DFT results

Within DFT-HSE06, N substituting for O (next to 2 Ti) in Ba3HfTi2O9 [Amm2] (11.1% N) (remark: doubtful: the step to a band edge, which was taken from another method's bands, may not hold here) is found to have a calculated widest gap near the Fermi level of 0.636 eV.
Cd substituting for Mg in CaMgAg4 [F-43m] (1 in 4) was studied in r²SCAN+D3(BJ), where its density of states within about 0.4 eV of the Fermi level equals 0.449 states/eV per atom.
When undoped MgTe (phase not stated) is measured, the band gap is 3.5 eV (approximate value). A Ru(Mg) center in NiAs-type MgTe (1 out of 24) was studied in rMS-RPBEl, where its calculated widest gap near the Fermi level equals 1.179 eV and its calculated gap between filled and empty levels equals 1.179 eV.
tetragonal RhSi2Ti2 [P4/mbm] was studied in MACE-MPA-0 (machine-learned potential), where its bulk modulus equals 154 GPa.